Relaxed structures from a DFT study of these cases:
- an O vacancy with added 2 H near the interface of Al2O3 on GaN(0001)
- an O vacancy near the interface of Al2O3 on GaN(0001)

They can include metastable forms and reference structures, such as a clean host or a free molecule. Learned potentials proposed many of the starting structures, and made any amorphous part.

A periodic cell (Al52Ga75H6N75O78, charge +4), relaxed in r2SCAN:
286
Lattice="11.4785 0 0 -0.4415 11.47 0 -0.3313 -0.3754 23.6772" pbc="T T T"
N 3.426 0.888 0.018
N 5.593 3.244 0.016
N 8.735 2.459 0.149
N 2.534 4.018 0.112
N 10.939 4.81 0.12
N 7.843 5.511 0.084
N 0.797 10.113 0.115
N 0.335 1.706 0.219
N 4.734 6.283 0.214
N 6.947 8.56 0.155
N 3.876 9.353 0.198
N 6.533 0.176 0.252
N 1.665 7.076 0.283
N 10.029 7.855 0.328
N 9.149 10.905 0.305
Ga 5.164 1.491 0.716
Ga 2.155 2.211 0.733
Ga 7.355 3.744 0.724
Ga 10.474 3.035 0.784
Ga 4.31 4.477 0.792
Ga 1.209 5.251 0.813
Ga 9.575 6.018 0.826
Ga 6.541 6.766 0.812
Ga 5.649 9.834 0.83
Ga 2.551 10.638 0.801
Ga 10.954 11.368 0.843
Ga 8.291 0.738 0.883
Ga 3.456 7.574 0.864
Ga 0.328 8.366 0.878
Ga 8.667 9.102 0.911
N 5.187 1.461 2.697
N 2.112 2.223 2.703
N 10.502 2.998 2.741
N 7.399 3.75 2.712
N 8.287 0.711 2.808
N 4.309 4.51 2.751
N 1.224 5.283 2.764
N 9.61 6.036 2.776
N 6.529 6.809 2.765
N 3.432 7.582 2.795
N 0.347 8.351 2.808
N 8.715 9.113 2.832
N 5.643 9.87 2.771
N 2.545 10.641 2.751
N 10.948 11.401 2.777
Ga 6.508 0.198 3.379
Ga 3.432 0.961 3.362
Ga 0.35 1.727 3.377
Ga 8.733 2.504 3.387
Ga 5.643 3.235 3.354
Ga 2.546 4 3.374
Ga 10.939 4.773 3.401
Ga 7.845 5.523 3.383
Ga 4.763 6.294 3.38
Ga 1.667 7.061 3.413
Ga 10.048 7.822 3.409
Ga 6.952 8.592 3.423
Ga 3.873 9.375 3.394
Ga 0.791 10.135 3.419
Ga 9.175 10.903 3.419
N 6.524 0.202 5.334
N 3.426 0.967 5.328
N 0.347 1.725 5.348
N 5.651 3.251 5.322
N 7.86 5.546 5.345
N 4.767 6.319 5.343
N 8.75 2.496 5.354
N 2.544 4.013 5.35
N 10.945 4.779 5.366
N 1.668 7.071 5.372
N 10.057 7.829 5.369
N 6.97 8.614 5.372
N 3.877 9.383 5.353
N 0.784 10.136 5.367
N 9.185 10.901 5.372
Ga 5.196 1.469 5.936
Ga 4.324 4.528 5.923
Ga 11.387 -0.056 5.988
Ga 8.293 0.706 5.961
Ga 2.104 2.23 5.971
Ga 10.513 3 5.99
Ga 7.418 3.766 5.951
Ga 1.223 5.29 5.982
Ga 9.621 6.048 5.99
Ga 6.541 6.823 5.957
Ga 3.439 7.596 5.952
Ga 0.338 8.351 5.977
Ga 8.745 9.115 5.988
Ga 5.648 9.896 5.967
Ga 2.548 10.655 5.96
N 8.302 0.702 7.928
N 5.189 1.474 7.897
N 7.428 3.775 7.914
N 4.33 4.55 7.892
N 6.558 6.845 7.92
N 3.44 7.615 7.931
N 0.34 8.353 7.941
N 5.656 9.914 7.935
N 2.541 10.662 7.924
N -0.079 -0.063 7.962
N 2.1 2.239 7.968
N 10.532 3.005 7.983
N 1.226 5.304 7.982
N 9.634 6.045 7.974
N 8.765 9.117 7.957
Ga 6.53 0.239 8.546
Ga 3.441 0.96 8.527
Ga 8.744 2.483 8.525
Ga 5.655 3.254 8.46
Ga 2.58 4.032 8.493
Ga 4.791 6.34 8.467
Ga 1.669 7.109 8.524
Ga 6.987 8.638 8.533
Ga 3.885 9.418 8.503
Ga 0.336 1.696 8.597
Ga 10.943 4.788 8.619
Ga 7.857 5.558 8.556
Ga 10.072 7.828 8.595
Ga 0.794 10.119 8.574
Ga 9.189 10.909 8.575
N 5.652 3.261 10.402
N 4.796 6.373 10.441
N 6.494 0.296 10.526
N 3.41 0.97 10.53
N 8.75 2.488 10.465
N 2.624 4.037 10.505
N 7.831 5.564 10.542
N 1.705 7.12 10.538
N 6.984 8.678 10.5
N 3.884 9.447 10.485
N 0.821 10.062 10.542
N 9.205 10.918 10.541
N 10.08 7.8 10.572
N 0.339 1.661 10.662
N 10.985 4.796 10.715
Ga 3.492 7.656 10.908
Ga 2.104 2.265 10.968
Ga 7.409 3.744 11.008
Ga 4.432 4.574 10.971
Ga 1.339 5.334 11.031
Ga 5.661 9.974 11.044
Ga 5.149 1.558 11.115
Ga 6.539 6.89 11.104
Ga 8.766 9.142 11.105
Ga 2.537 10.658 11.147
Ga 8.296 0.719 11.19
Ga 10.458 2.96 11.152
Ga 9.561 6.06 11.274
Ga 0.34 8.307 11.251
Ga -0.518 11.269 11.258
H 8.271 0.653 12.732
O 7.243 3.321 12.821
O 4.918 4.81 12.815
O 3.863 7.652 12.936
O 8.969 8.976 12.948
O 5.396 10.055 12.908
O 4.652 2.068 12.952
O 10.194 2.802 13.039
H 2.106 3.869 13.019
O 2.169 5.537 12.999
O 6.52 7.339 12.953
O -0.201 10.532 13.001
O 1.896 2.881 13.085
O 8.997 6.124 13.112
O 2.591 10.86 13.072
O 0.268 7.823 13.19
H 3.149 8.159 13.361
Al 3.829 5.871 13.643
Al 5.661 3.408 13.729
Al 8.159 7.612 13.729
Al 5.475 8.519 13.825
Al 8.581 2.873 13.886
Al 0.847 6.311 13.921
Al 0.219 2.934 14.027
Al 10.51 9.186 14.018
Al 4.162 10.825 13.962
O -0.217 4.911 14.138
Al 3.311 2.228 14.167
Al 1.079 11.216 14.195
O 0.234 1.126 14.429
Al 9.649 5.615 14.727
O 8.587 1.36 14.857
O 5.37 0.542 15.007
O 4.106 3.603 14.954
O 9.598 7.694 15.011
O 6.932 8.56 14.996
O 4.288 9.332 14.989
O 8.884 4.08 15.098
Al 10.184 0.636 15.231
O 2.851 0.839 15.151
O 6.641 2.998 15.216
O 4.198 6.423 15.225
O 9.519 10.363 15.199
O 0.754 9.873 15.301
Al 6.936 1.169 15.606
O 1.077 3.284 15.559
O 1.391 6.178 15.614
Al 8.072 9.702 15.925
O 7.507 6.024 15.986
Al 7.458 4.269 16.33
Al 0.359 4.821 16.269
O 10.387 5.821 16.398
Al 2.913 6.518 16.394
Al 6.783 7.486 16.509
O 7.125 11.031 16.485
Al 4.433 0.864 16.587
O 10.582 1.554 16.714
Al 4.315 3.951 16.721
Al 4.07 9.154 16.726
O 2.559 8.2 16.849
Al 9.729 7.407 16.929
Al 1.041 9.227 16.885
Al 0.768 2.225 16.972
O 8.179 8.403 17.143
O 6.106 1.415 17.217
O 3.757 2.373 17.315
O 5.901 4.416 17.41
O 5.307 7.989 17.377
O 10.878 8.725 17.362
O 3.138 5.134 17.461
O 3.934 10.749 17.458
O 0.196 3.766 17.735
O 8.654 3.876 17.717
Al 9.614 2.423 17.947
Al 7.123 0.313 18.048
O 1.59 1.42 18.267
O 1.525 9.872 18.507
O 8.563 1.117 18.563
O 9.672 6.791 18.695
Al 9.004 5.137 18.959
Al 10.362 9.426 18.957
Al 3.342 2.313 19.08
Al 5.829 4.583 19.24
Al 5.02 7.642 19.179
O 5.922 10.737 19.238
O -0.603 11.094 19.22
Al 1.581 -0.015 19.31
O 1.552 6.582 19.326
O 8.733 10.092 19.309
O 10.563 2.175 19.435
Al 2.865 5.3 19.414
O 4.596 5.966 19.403
O 3.679 8.781 19.391
Al 4.099 10.614 19.445
O 2.157 3.637 19.509
O 3.436 0.569 19.642
Al 0.317 3.455 19.561
Al 1.825 8.4 19.635
Al 9.853 0.502 19.671
O 4.82 3.209 19.723
O 10.595 4.81 19.787
O 7.454 5.084 19.789
Al -0.3 6.594 19.806
O 6.519 8.062 19.902
O -0.038 8.402 19.924
Al 7.167 9.646 19.859
O 1.566 -0.266 21.181
O 2.981 5.191 21.337
O 9.297 0.627 21.38
O 6.714 2.034 21.372
O 0.521 3.53 21.419
O 1.935 8.639 21.437
O 3.95 10.563 21.352
O 3.412 2.269 21.59
Al 5.243 2.913 21.639
O 8.907 3.841 21.637
O 5.746 4.758 21.594
O 10.784 6.377 21.584
O 7.293 9.722 21.616
O 8.029 6.908 21.722
O 4.8 7.631 21.688
Al 3.177 0.45 21.756
Al 7.549 5.109 21.764
O 10.082 9.298 21.783
Al 2.237 3.637 21.902
Al 10.577 4.532 21.888
Al 6.631 8.057 21.913
Al 0.456 9.649 21.901
Al 8.319 2.123 21.953
Al 4.435 5.89 22.046
Al 3.59 8.956 22.032
Al 9.63 7.554 22.19
Al 8.781 10.489 22.171
H 6.239 -0.209 22.908
H -0.009 1.322 22.875
H 1.323 6.728 22.94

A periodic cell (Al52Ga75H6N75O78, charge +3, net moment 1 μB), relaxed in r2SCAN:
286
Lattice="11.4785 0 0 -0.4415 11.47 0 -0.3313 -0.3754 23.6772" pbc="T T T"
N 3.422 0.893 0.012
N 5.59 3.249 0.009
N 8.73 2.463 0.14
N 2.529 4.023 0.107
N 10.937 4.813 0.109
N 7.84 5.514 0.074
N 6.944 8.567 0.149
N 0.795 10.118 0.103
N 6.527 0.18 0.249
N 0.331 1.709 0.212
N 4.731 6.286 0.203
N 3.875 9.36 0.19
N 1.662 7.08 0.274
N 10.028 7.86 0.322
N 9.147 10.911 0.301
Ga 5.158 1.496 0.714
Ga 2.152 2.215 0.729
Ga 7.349 3.748 0.717
Ga 10.47 3.038 0.777
Ga 4.306 4.481 0.786
Ga 1.205 5.256 0.808
Ga 9.571 6.021 0.818
Ga 6.537 6.77 0.804
Ga 5.645 9.837 0.83
Ga 2.548 10.642 0.795
Ga 10.953 11.37 0.839
Ga 8.286 0.742 0.879
Ga 3.454 7.579 0.855
Ga 0.328 8.372 0.871
Ga 8.664 9.106 0.906
N 5.177 1.46 2.695
N 2.105 2.22 2.695
N 10.493 2.994 2.732
N 7.386 3.747 2.704
N 4.3 4.508 2.742
N 2.537 10.64 2.745
N 8.276 0.707 2.801
N 1.215 5.281 2.755
N 9.6 6.034 2.766
N 6.518 6.808 2.756
N 3.424 7.58 2.786
N 0.341 8.35 2.798
N 8.705 9.111 2.824
N 5.633 9.868 2.769
N 10.942 11.396 2.771
Ga 6.496 0.195 3.381
Ga 3.422 0.958 3.365
Ga 0.344 1.722 3.372
Ga 8.72 2.501 3.381
Ga 5.631 3.234 3.357
Ga 2.537 3.998 3.373
Ga 10.93 4.77 3.395
Ga 7.832 5.52 3.376
Ga 4.752 6.291 3.38
Ga 1.658 7.058 3.41
Ga 10.041 7.822 3.402
Ga 6.941 8.589 3.422
Ga 3.863 9.372 3.396
Ga 0.786 10.132 3.421
Ga 9.167 10.9 3.416
N 6.505 0.192 5.335
N 3.411 0.959 5.329
N 0.34 1.713 5.334
N 8.729 2.485 5.342
N 5.63 3.243 5.323
N 2.53 4.006 5.339
N 7.838 5.537 5.332
N 4.749 6.308 5.338
N 10.93 4.769 5.354
N 1.655 7.061 5.362
N 10.046 7.825 5.355
N 6.954 8.605 5.37
N 3.861 9.375 5.351
N 0.776 10.126 5.366
N 9.174 10.893 5.365
Ga 5.178 1.461 5.949
Ga 4.301 4.521 5.939
Ga 11.379 -0.065 5.99
Ga 8.277 0.693 5.957
Ga 2.093 2.228 5.981
Ga 10.499 2.981 5.973
Ga 7.399 3.756 5.952
Ga 1.21 5.28 5.986
Ga 9.6 6.043 5.971
Ga 6.521 6.813 5.959
Ga 3.422 7.586 5.959
Ga 0.328 8.339 5.981
Ga 8.732 9.106 5.986
Ga 5.628 9.884 5.977
Ga 2.537 10.649 5.977
N 8.278 0.675 7.917
N 5.166 1.462 7.909
N 10.511 2.966 7.942
N 7.405 3.757 7.913
N 4.299 4.539 7.905
N 9.598 6.041 7.934
N 6.53 6.83 7.918
N 3.421 7.598 7.925
N 0.33 8.334 7.94
N 8.748 9.101 7.95
N 5.63 9.894 7.942
N 2.53 10.653 7.94
N -0.088 -0.078 7.955
N 2.087 2.238 7.964
N 1.198 5.288 7.966
Ga 8.729 2.455 8.507
Ga 5.626 3.247 8.474
Ga 7.835 5.546 8.549
Ga 4.764 6.329 8.489
Ga 1.658 7.082 8.549
Ga 6.97 8.621 8.535
Ga 3.858 9.389 8.533
Ga 6.507 0.22 8.551
Ga 3.41 0.96 8.561
Ga 0.335 1.684 8.604
Ga 2.544 4.03 8.551
Ga 10.895 4.761 8.563
Ga 10.059 7.808 8.586
Ga 0.781 10.101 8.582
Ga 9.179 10.893 8.569
N 8.725 2.434 10.443
N 5.623 3.255 10.42
N 6.471 0.269 10.53
N 2.568 4.066 10.55
N 7.797 5.544 10.532
N 4.778 6.361 10.456
N 1.694 7.091 10.54
N 6.973 8.655 10.499
N 3.857 9.404 10.514
N 0.809 10.044 10.547
N 9.198 10.893 10.528
N 3.377 0.976 10.556
N 0.338 1.644 10.637
N 10.839 4.734 10.552
N 10.071 7.775 10.562
Ga 7.406 3.715 10.976
Ga 4.391 4.577 11.008
Ga 3.467 7.607 11.006
Ga 5.64 9.942 11.047
Ga 5.126 1.539 11.108
Ga 2.082 2.29 11.111
Ga 10.443 2.923 11.1
Ga 1.14 5.316 11.104
Ga 6.517 6.865 11.116
Ga 8.761 9.118 11.092
Ga 8.279 0.68 11.186
Ga 9.536 6.027 11.242
Ga 0.339 8.278 11.249
Ga 2.524 10.649 11.16
Ga -0.523 11.264 11.249
H 8.297 0.586 12.728
O 7.367 3.228 12.792
O 5.131 4.795 12.817
O 8.988 8.968 12.937
O 5.388 10.02 12.905
O 4.7 2.072 12.981
O 1.925 2.706 13.048
O 10.302 2.779 13.017
O 6.546 7.33 12.955
O 3.907 7.543 13.018
O -0.197 10.563 13.01
O 9.027 6.113 13.103
O 2.601 10.869 13.082
H 2.221 4.465 13.182
O 0.311 7.862 13.209
O 2.438 5.414 13.344
H 3.184 7.996 13.484
Al 5.808 3.337 13.651
Al 8.175 7.605 13.719
Al 0.872 6.275 13.832
Al 5.449 8.479 13.82
Al 8.716 2.856 13.858
Al 0.356 2.849 13.977
Al 4.098 5.579 13.965
Al 10.525 9.187 13.997
Al 4.176 10.819 13.963
Al 3.304 2.3 14.136
O -0.191 4.899 14.241
Al 1.113 11.228 14.193
O 0.276 1.091 14.528
Al 9.655 5.628 14.742
O 8.629 1.369 14.853
O 4.071 3.796 14.906
O 5.452 0.501 14.992
O 9.603 7.685 15.004
O 6.925 8.564 14.99
O 4.283 9.331 14.996
O 8.879 4.08 15.078
O 2.969 0.881 15.164
O 6.604 3.001 15.226
O 9.532 10.339 15.2
Al 10.203 0.609 15.269
O 0.807 9.913 15.324
O 4.344 6.481 15.402
O 1.167 3.273 15.534
Al 6.976 1.168 15.603
O 1.397 6.235 15.598
Al 8.073 9.688 15.918
O 7.498 6.021 15.952
Al 0.359 4.828 16.181
Al 7.46 4.271 16.312
O 10.376 5.825 16.427
Al 2.902 6.551 16.416
Al 4.449 0.874 16.532
Al 6.765 7.479 16.488
O 7.188 11.049 16.503
O 10.586 1.54 16.738
Al 4.33 4.006 16.721
Al 4.091 9.176 16.731
Al 0.781 2.22 16.926
Al 9.743 7.422 16.925
O 2.579 8.224 16.889
Al 1.062 9.246 16.892
O 8.179 8.386 17.132
O 6.127 1.418 17.205
O 3.799 2.41 17.268
O 5.915 4.443 17.417
O 5.345 8.052 17.413
O -0.585 8.742 17.362
O 3.132 5.157 17.474
O 3.946 10.775 17.458
O 0.174 3.756 17.679
O 8.655 3.893 17.707
Al 9.644 2.458 17.946
Al 7.147 0.336 18.052
O 1.624 1.428 18.225
O 1.538 9.892 18.517
O 8.573 1.159 18.58
O 9.674 6.833 18.711
Al 9.013 5.168 18.934
Al 3.345 2.328 19.022
Al 10.37 9.442 18.952
Al 5.836 4.6 19.244
Al 5.032 7.667 19.184
O 5.935 10.761 19.24
O -0.594 11.114 19.21
Al 1.591 0.009 19.297
O 1.56 6.604 19.332
O 8.74 10.11 19.305
O 10.588 2.192 19.44
Al 2.871 5.315 19.404
O 4.604 5.989 19.405
O 3.691 8.805 19.411
Al 4.108 10.643 19.431
Al 0.329 3.483 19.524
O 2.161 3.648 19.476
O 3.442 0.599 19.639
Al 1.839 8.42 19.634
Al 9.866 0.527 19.666
O 4.813 3.226 19.71
O 10.607 4.832 19.755
O 7.467 5.102 19.783
Al -0.292 6.617 19.799
O 6.528 8.079 19.921
O -0.027 8.429 19.933
Al 7.174 9.664 19.857
O 1.569 -0.251 21.172
O 2.986 5.195 21.326
O 3.956 10.587 21.349
O 9.305 0.641 21.377
O 6.714 2.05 21.362
O 0.531 3.557 21.396
O 1.942 8.653 21.437
O 3.416 2.285 21.601
Al 5.237 2.921 21.627
O 8.914 3.849 21.627
O 5.75 4.768 21.578
O 10.783 6.385 21.574
O 7.295 9.74 21.616
Al 3.179 0.467 21.747
O 8.03 6.917 21.723
O 4.802 7.643 21.69
Al 7.555 5.118 21.752
O 10.079 9.307 21.78
Al 8.32 2.134 21.944
Al 2.239 3.647 21.899
Al 10.583 4.54 21.876
Al 6.635 8.071 21.907
Al 0.458 9.657 21.884
Al 4.438 5.9 22.034
Al 3.597 8.975 22.023
Al 9.63 7.563 22.184
Al 8.784 10.502 22.167
H 6.231 -0.207 22.904
H -0.012 1.323 22.867
H 1.32 6.732 22.931

A periodic cell (Al52Ga75H6N75O78, charge +2), relaxed in r2SCAN:
286
Lattice="11.4785 0 0 -0.4415 11.47 0 -0.3313 -0.3754 23.6772" pbc="T T T"
N 7.849 5.504 0.038
N 0.793 10.095 0.044
N 8.736 2.459 0.114
N 2.529 4.018 0.09
N 10.945 4.799 0.109
N 6.532 0.177 0.236
N 0.332 1.698 0.195
N 4.738 6.27 0.173
N 6.95 8.558 0.151
N 3.889 9.361 0.191
N 1.673 7.07 0.264
N 10.032 7.844 0.316
N 9.15 10.897 0.299
Ga 5.154 1.491 0.678
Ga 2.151 2.205 0.709
Ga 7.353 3.745 0.682
Ga 10.47 3.024 0.769
Ga 4.31 4.475 0.768
Ga 1.21 5.251 0.805
Ga 9.567 6.008 0.808
Ga 6.547 6.753 0.782
Ga 3.468 7.572 0.837
Ga 5.656 9.833 0.828
Ga 2.539 10.635 0.755
Ga 10.963 11.349 0.81
Ga 8.292 0.74 0.862
Ga 0.334 8.365 0.85
Ga 8.67 9.093 0.901
N 5.175 1.458 2.668
N 2.104 2.218 2.678
N 10.494 2.989 2.723
N 7.386 3.743 2.684
N 4.3 4.504 2.726
N 1.217 5.276 2.749
N 6.519 6.797 2.743
N 2.534 10.637 2.717
N 8.279 0.706 2.788
N 9.601 6.025 2.76
N 3.429 7.572 2.771
N 0.344 8.342 2.783
N 8.71 9.103 2.821
N 5.638 9.866 2.766
N 10.946 11.391 2.751
Ga 3.421 0.954 3.348
Ga 5.631 3.23 3.344
Ga 6.497 0.198 3.366
Ga 0.344 1.717 3.366
Ga 8.722 2.501 3.375
Ga 2.538 3.993 3.368
Ga 10.932 4.764 3.394
Ga 7.833 5.513 3.373
Ga 4.754 6.284 3.376
Ga 1.662 7.054 3.404
Ga 10.045 7.812 3.399
Ga 6.944 8.579 3.413
Ga 3.86 9.368 3.378
Ga 0.786 10.126 3.406
Ga 9.17 10.896 3.402
N 6.506 0.197 5.32
N 3.408 0.961 5.314
N 0.337 1.719 5.332
N 8.734 2.49 5.337
N 5.627 3.245 5.313
N 2.528 4.006 5.332
N 10.932 4.768 5.35
N 7.84 5.535 5.334
N 4.747 6.303 5.337
N 3.857 9.37 5.336
N 1.654 7.055 5.356
N 10.046 7.817 5.354
N 6.954 8.598 5.359
N 0.772 10.121 5.351
N 9.172 10.893 5.353
Ga 5.177 1.463 5.941
Ga 4.294 4.516 5.949
Ga 11.379 -0.064 5.98
Ga 8.279 0.7 5.951
Ga 2.092 2.233 5.986
Ga 10.5 2.993 5.994
Ga 7.396 3.754 5.953
Ga 1.209 5.276 6.001
Ga 9.607 6.033 5.988
Ga 6.518 6.81 5.964
Ga 3.417 7.581 5.963
Ga 0.329 8.333 5.982
Ga 8.732 9.103 5.978
Ga 5.629 9.884 5.955
Ga 2.532 10.648 5.961
N -0.09 -0.071 7.94
N 8.282 0.692 7.909
N 5.167 1.465 7.898
N 7.399 3.756 7.911
N 4.283 4.533 7.918
N 6.524 6.831 7.927
N 3.41 7.593 7.93
N 0.324 8.328 7.937
N 8.741 9.103 7.942
N 5.632 9.898 7.914
N 2.521 10.654 7.918
N 2.085 2.251 7.967
N 10.512 2.994 7.969
N 1.196 5.284 7.973
N 9.606 6.026 7.955
Ga 6.51 0.219 8.537
Ga 3.406 0.961 8.544
Ga 8.731 2.472 8.528
Ga 5.621 3.25 8.486
Ga 4.752 6.32 8.498
Ga 6.962 8.631 8.533
Ga 3.86 9.397 8.508
Ga 0.33 1.693 8.605
Ga 2.525 4.042 8.616
Ga 7.835 5.54 8.555
Ga 1.639 7.065 8.587
Ga 10.05 7.804 8.586
Ga 0.771 10.098 8.573
Ga 9.178 10.9 8.553
Ga 10.924 4.782 8.668
N 5.621 3.257 10.431
N 6.485 0.262 10.502
N 3.383 0.963 10.519
N 8.735 2.464 10.469
N 7.78 5.544 10.529
N 4.753 6.35 10.474
N 6.962 8.676 10.507
N 3.863 9.421 10.47
N 0.784 10.046 10.536
N 9.196 10.908 10.505
N 0.33 1.654 10.62
N 2.551 4.063 10.625
N 1.668 7.072 10.554
N 10.045 7.773 10.552
N 10.9 4.781 10.678
Ga 3.43 7.636 10.941
Ga 7.392 3.72 11.028
Ga 4.369 4.554 11.049
Ga 5.137 1.517 11.074
Ga 2.088 2.262 11.109
Ga 10.466 2.956 11.126
Ga 6.505 6.886 11.064
Ga 8.767 9.137 11.07
Ga 5.618 9.959 11.088
Ga 2.513 10.64 11.123
Ga 8.281 0.691 11.176
Ga 0.319 8.269 11.234
Ga -0.531 11.283 11.236
Ga 9.509 6.035 11.28
Ga 1.227 5.343 11.499
H 8.289 0.584 12.71
O 7.353 3.243 12.844
O 4.76 1.949 12.936
O 5.078 4.755 12.875
O 6.34 7.315 12.945
O 3.826 7.694 12.92
O 8.982 9.004 12.913
O 5.332 10.113 12.933
O -0.266 10.671 13.028
O 2.551 10.806 13.014
O 1.929 2.358 13.053
O 10.366 2.705 13.066
O 8.813 6.158 13.094
O 0.195 7.925 13.177
H 3.029 7.982 13.39
Al 5.748 3.283 13.727
Al 4.736 6.246 13.703
Al 8.101 7.699 13.678
Al 8.735 2.821 13.878
Al 0.627 6.294 13.852
Al 0.42 2.605 13.967
Al 5.427 8.658 13.984
Al 10.522 9.201 14.009
Al 4.082 10.949 13.999
Al 3.364 2.11 14.068
Al 1.121 11.135 14.181
O 10.921 5.124 14.39
H 3.097 4.807 14.54
O 3.141 5.787 14.528
O 0.352 0.992 14.816
O 8.638 1.296 14.803
Al 9.287 5.699 14.844
O 4.132 3.443 14.946
O 7.041 8.724 14.871
O 5.521 0.519 15.034
O 9.584 7.642 15.03
O 4.211 9.496 15.039
O 3.086 0.655 15.073
O 8.888 3.981 15.15
O 5.164 7.101 15.152
O 0.754 9.767 15.238
O 9.534 10.275 15.248
O 6.635 2.95 15.254
Al 10.155 0.532 15.352
O 0.98 3.344 15.466
Al 7.031 1.154 15.647
O 7.536 5.957 15.748
O 0.993 6.307 15.754
Al 8.068 9.672 15.992
Al -0.013 4.816 16.15
Al 2.668 6.419 16.195
Al 6.596 7.398 16.243
Al 7.455 4.2 16.317
Al 4.533 0.826 16.575
O 7.273 11.081 16.588
Al 4.345 3.873 16.693
O 2.595 8.118 16.739
Al 4.071 9.139 16.743
O 10.441 1.458 16.81
Al 0.65 2.13 16.807
O 10.007 5.768 16.796
Al 1.048 9.137 16.829
Al 9.682 7.506 16.947
O 8.053 8.273 17.084
O 6.17 1.417 17.256
O 3.808 2.316 17.308
O 3.206 5.16 17.295
O 5.905 4.465 17.354
O 5.383 8.111 17.42
O 10.877 8.755 17.371
O 3.977 10.745 17.493
O -0.034 3.64 17.609
O 8.557 3.831 17.747
Al 9.648 2.487 18.025
Al 7.191 0.36 18.128
O 1.55 1.347 18.085
O 1.577 9.83 18.425
O 8.571 1.196 18.713
Al 9.098 5.323 18.69
O 9.691 7.124 18.891
Al 3.358 2.325 19.041
Al 10.303 9.308 19.016
Al 5.066 7.668 19.121
Al 1.561 -0.044 19.191
Al 5.889 4.63 19.195
O -0.611 11.01 19.21
O 2.145 3.671 19.316
Al 2.895 5.325 19.317
O 4.615 5.99 19.34
O 1.591 6.622 19.295
O 8.702 10.088 19.29
O 5.934 10.78 19.278
O 3.718 8.795 19.386
Al 4.114 10.639 19.41
O 10.636 2.17 19.505
Al 0.313 3.515 19.455
O 3.405 0.586 19.608
O 10.644 4.927 19.599
Al 1.905 8.423 19.622
Al 9.905 0.498 19.678
O 4.839 3.25 19.674
O 7.536 5.193 19.676
Al -0.249 6.659 19.829
Al 7.151 9.656 19.868
O 6.512 8.073 19.954
O 0.074 8.488 20.029
O 1.571 -0.304 21.109
O 6.733 2.066 21.339
O 0.555 3.643 21.33
O 3.021 5.166 21.265
O 3.957 10.591 21.328
O 9.331 0.62 21.394
O 2.009 8.612 21.439
O 3.39 2.292 21.518
O 5.792 4.784 21.509
Al 5.254 2.937 21.576
O 8.947 3.852 21.585
Al 7.597 5.132 21.65
O 10.796 6.367 21.582
O 7.273 9.744 21.63
Al 3.149 0.452 21.686
O 8.03 6.919 21.723
O 4.811 7.633 21.709
O 10.039 9.274 21.754
Al 0.46 9.585 21.781
Al 8.346 2.129 21.908
Al 2.244 3.665 21.89
Al 10.595 4.544 21.89
Al 6.632 8.064 21.902
Al 4.457 5.892 21.996
Al 3.63 8.977 22.023
Al 9.622 7.545 22.176
Al 8.775 10.484 22.164
H 6.241 -0.223 22.892
H -0.02 1.303 22.851
H 1.334 6.726 22.921
N 3.084 0.519 23.646
N 5.255 2.873 23.645
